a Ga vacancy near the interface of HfO2 on GaAs(110) (3.3 Å into the GaAs from interface 2, the lower (110) face of GaAs against HfO2, at a site bonded to 4 As) was studied in HSE (remark: one site in one model; this method missed its lab check), where its isotropic As-75 hyperfine coupling constant of the atom with the largest spin density, charge state -2 equals 425.9 MHz.